Simulation summary

DFT-PBE gives an atomically thin sheet of MoW2SeS5 (remark: doubtful: it includes the strain energy of another functional's geometry) a mixing energy relative to isostructural Mo3SeS5 and W3SeS5 sheets of -1.856 meV/atom.